Calculated properties

With GLLB-SC, we obtain for rhombohedral BaTiO3 ((0001)-plane biaxial strain: +3%) a computed min. direct gap of 5.168 eV. When unstrained BaTiO3 (tetragonal, P4mm) is measured, the smallest direct gap is 3.13 eV (single crystal, 298 K, from k^2 extrapolation, optical absorption edge).
With HSE06@PBE, we obtain for Ge3Sn3N8 [P-6] (+2.4% biaxial strain in the (0001) plane, other dimensions held) a computed min. direct gap of 1.302 eV.
Calculations on AuCu3O2 [R-3m] (at 2.5 GPa) with BLYP yield a computed min. direct gap of 0.650 eV.
With HSEsol, we obtain for ScAlO3 [C2/c] a computed min. direct gap of 5.783 eV.